DFT results

Within DFT-LDA, a Fe-for-Ga substitution (Fe(Ga)) (site 1 of 3) in Ga₃Al₂As₅ (Cm) (1 in 9) (remark: doubtful: it includes the strain energy of another functional's geometry) is found to have a substitution energy of 2.14 eV. Within MACE-MPA-0 (machine-learned potential), an As-for-Te substitution (As(Te)) in a sheet of Hf₃S₂Se₂Te₂ (1 in 6) is found to have a substitution energy of 0.97 eV. A Bi-for-Se substitution (Bi(Se)) (site 1 of 2) in gamma-GaSe (under +2% of biaxial strain in the (0001) plane, 1 in 14) was studied in r2SCAN meta-GGA (remark: doubtful: it includes the strain energy of another functional's geometry), where its substitution energy equals 2.14 eV. Within PBE+D3, an O-for-N substitution (O(N)) (next to 4 Ge) in Ge₅SiN₈ (R3̄m) (1 in 16) (remark: doubtful: it includes the strain energy of another functional's geometry) is found to have a substitution energy of -1.02 eV. Within DFT (PBEsol), a Cl-for-O substitution (Cl(O)) (next to 3 Cd and 1 Zn) in CdZnO₂ (R3m) (1 in 14) (remark: doubtful: it includes the strain energy of another functional's geometry) is found to have a substitution energy of 1.10 eV. Within r2SCAN meta-GGA, a Zr-for-Ta substitution (Zr(Ta)) in YTaC₂ (R3̄m) (1 in 7) is found to have a substitution energy of 0.13 eV. A N-for-C substitution (N(C)) (next to 3 Si and 1 Sn) in GeSi₂C₂Sn (P3m1) (1 in 8) was studied in r2SCAN+D3(BJ) (remark: doubtful: it includes the strain energy of another functional's geometry), where its substitution energy equals -0.71 eV. Within DFT (PBE), a Ga-for-Al substitution (Ga(Al)) (site 4 of 5) in WMoAl₁₀ (P312) (1 in 30) is found to have a substitution energy of 0.38 eV. Within rVV10, B substituting for C (site 4 of 6) in SnSi5C6 (Cm) (1 in 12) (remark: doubtful: it includes the strain energy of another functional's geometry) is found to have a substitution energy of 1.60 eV. Substitutional Sb (Sb(Se)) in trigonal Se (P3₂21) (1 in 27) was studied in PBE+D3(BJ) (remark: doubtful: the cell, or its vacuum, may be too small for this result), where its substitution energy equals -0.33 eV. Within r2SCAN meta-GGA, Hf substituting for Zr in Zr2CN (R-3m) (1 in 14) is found to have a substitution energy of -0.14 eV. Within r2SCAN+D3(BJ), Cl substituting for Te in Hf2S2SeTe (P3m1) (1 in 4) is found to have a substitution energy of -1.28 eV.